DFT results

- Au4AgCu2Sn5 [P3m1, #156]: r²SCAN lattice constant a 4.251 Å, lattice constant c 16.13 Å
- SrAgIn2 [Cmcm, #63], neutral In_Sr defect, 32-atom simulation cell, with respect to the elemental phases: r²SCAN formation energy 1.71 eV